BiZn4Sr4As3F4 (I4mm, No. 107) | r2SCAN+D3(BJ) (remark: doubtful: it includes the strain energy of another functional's geometry) | formation energy referenced to the P4/nmm phases of SrZnBiF and SrZnAsF 14.54 meV/atom